Simulation summary

| compound | system | functional | remark | result |
|---|---|---|---|---|
| MoSSe homobilayer stacked AbA AbA, atomic sequence Se-Mo-S-S-Mo-Se from the bottom | ε$_{biaxial}$ = +2%, registry given bottom first, anions in caps | DFT (LDA) | not checked against measurements | total energy minus that of the AbA BcB stacking sequence 84.04 meV per unit cell; interlayer distance between facing atomic planes 3.622 Å |
| bilayer of H-WSTe (S-W-Te from the bottom) in AbA AbA stacking | stacking sequence read from the bottom up, capital letters denote anions | DFT (LDA) | not checked against measurements; rough, as the gap is nearly or fully closed | total energy minus that of the AbA BcB stacking sequence 85.30 meV per unit cell; interlayer distance between facing atomic planes 3.845 Å; electrostatic potential difference (vacuum above minus vacuum below) 2567.5 mV |